compound & symmetry & lab value & method & remark & result \\
\hline
monoclinic Pd$_2$(OH)F$_3$ & #4 & - & a study of an altermagnet's splitting in HSE06 (with r2SCAN's k-mesh correction) & - & HSE06-calculated average altermagnetic (AM) splitting of opposite-spin bands 0.029 eV \\
tetragonal Cs$_4$Tc$_2$TeCl$_{10}$ & #139 & - & r2SCAN+rVV10 & - & theoretical density 3.66 g/cm³; energy of cohesion 3.50 eV per atom \\
orthorhombic P$_3$N$_5$ & #55 & P3N5 (α): density 2.77 g/cm³ & DFT (r2SCAN) & - & theoretical density 3.72 g/cm³; energy above the convex hull of competing phases 128 meV/atom; energy of cohesion 4.56 eV per atom \\
orthorhombic Rb$_2$Cr$_3$Te$_2$S$_2$ & #42 & - & r2SCAN+rVV10 & the magnetic order is undecided & maximum local moment m$_{max}$ 3.31 μB; μ$_{0M}$ 0.00 T; energy advantage of parallel spin alignment over the best alternative arrangement -220 meV per magnetic atom \\
orthorhombic YPdZn$_2$ & #63 & - & DFT (r2SCAN) & - & theoretical density 7.47 g/cm³; energy of cohesion 3.41 eV per atom; DOS(E$_F$) 0.547 per eV per atom \\
trigonal Bi$_2$Th$_3$O$_6$Se$_3$ & #164 & - & DFT (r2SCAN) & - & magnetic moment 0.00 μB per atom \\
tetragonal BaTa$_2$O$_6$ & #123 & - & DFT (r2SCAN) & - & magnetic moment 0.00 μB per atom \\
cubic LiNi$_2$Si & #225 & - & DFT (PBE) & - & magnetic moment 0.00 μB per atom \\
RbBaLuF6 & P-6 & - & DFT (r2SCAN) & - & magnetic moment 0.00 μB per atom \\
tetragonal MgS & #136 & - & hybrid DFT (HSE06) & - & calculated lowest direct bandgap 4.49 eV \\
triclinic NaRuIF$_5$ & #2 & - & r2SCAN+rVV10 & - & theoretical density 4.38 g/cm³; energy above the convex hull of competing phases 40 meV/atom; energy of cohesion 3.72 eV per atom \\
ZrGeO4 & I41/amd & - & DFT (r2SCAN) & - & theoretical density 5.35 g/cm³; energy of cohesion 6.27 eV per atom \\
orthorhombic Cs$_3$Li$_2$F$_5$ & #38 & - & r2SCAN0 & - & calculated lowest direct bandgap 8.27 eV; theoretical density 4.02 g/cm³; energy above the convex hull of competing phases 111 meV/atom \\
orthorhombic Zr$_4$Os$_5$Si$_3$ & #38 & - & DFT (PBE) & - & theoretical density 11.90 g/cm³; energy above the convex hull of competing phases 203 meV/atom; energy of cohesion 7.24 eV per atom; DOS(E$_F$) 1.12 per eV per atom \\
rhombohedral BiBO$_3$ & #167 & - & DFT (r2SCAN) & - & theoretical density 6.82 g/cm³; energy above the convex hull of competing phases 17 meV/atom; energy of cohesion 5.37 eV per atom \\
triclinic PdSiBr$_7$ & #2 & - & DFT (r2SCAN) & the magnetic order is undecided & maximum local moment m$_{max}$ 0.48 μB; μ$_{0M}$ 0.04 T; energy advantage of parallel spin alignment over the best alternative arrangement 0.0 meV per magnetic atom \\